crystal; symmetry; case; method; remark; result
TaSi2; P6222; Fe on Si's site, rich limits set by the pure elements or spontaneous vacancies, ignoring other compounds; PBEsol on r2SCAN geometries; not checked against measurements; "dissolution energy of Fe from bulk Fe (Ta-rich) 0.49 eV; dissolution energy of Fe from bulk Fe (Si-rich) 1.36 eV"
GeSe2 glass; -; one H2 molecule, most stable location in one simulation box, center-to-nearest-atom distance in undisturbed glass: 3.4 Å, shortest contact: H···Se 3.24 Å; r2SCAN on r2SCAN+rVV10 geometries; "not checked against measurements; a learned potential made the glass"; incorporation energy relative to the isolated gas species (negative if bound) -0.02 eV
interstitial Re in amorphous Ti47N33O20; -; atom relaxed after insertion at the largest voids, unweighted mean over sites; r2SCAN; "not checked against measurements; a learned potential made the glass"; dissolution energy relative to bulk Re 2.05 eV
interstitial Co in amorphous As2Se3; -; in charge state +2, EF = (E_VBM + E_CBM)/2, averaged over the most favourable site per cell; DD-PBE0 on r2SCAN geometries; "not checked against measurements; a learned potential made the glass; the guest binds to a flaw of the glass in some cells"; E_sol (ref. free Co atom) -3.52 eV
interstitial metal atom, Cr, in a-SiN:H with hydrogen concentration of 20 at.%; -; in charge state +1, EF = (E_VBM + E_CBM)/2, averaged over the most favourable site per cell; PBEsol on r2SCAN geometries; "not checked against measurements; the glass is a bond-switching model; the guest binds to a flaw of the glass in some cells"; "dissolution energy relative to bulk Cr 2.03 eV; E_sol (ref. free Cr atom) -2.72 eV"
cobalt disilicide (CoSi2); Fm-3m, cubic; Co-site Ca; RPBE on r2SCAN geometries; not checked against measurements; solution energy of Ca relative to bulk Ca and bulk Co 4.73 eV
an extra Ge atom in amorphous SiBCN with 8% H; -; charge +2, Fermi level at mid-gap, mean over cells' lowest sites; DD-PBE0 on r2SCAN geometries; "not checked against measurements; the glass is a bond-switching model; the guest binds to a flaw of the glass in some cells; the glass settled further in some cells"; E_sol (ref. free Ge atom) -3.05 eV
tantalum (Ta); P42/mnm, tetragonal; interstitial S, lowest-energy site, S coordinated by 7 Ta, S from H2S with H2 released; RPBE on rescaled r2SCAN geometries; not checked against measurements; "solution energy E_sol excluding zero-point energy 0.03 eV; dissolution energy with r2SCAN zero-point correction -0.04 eV"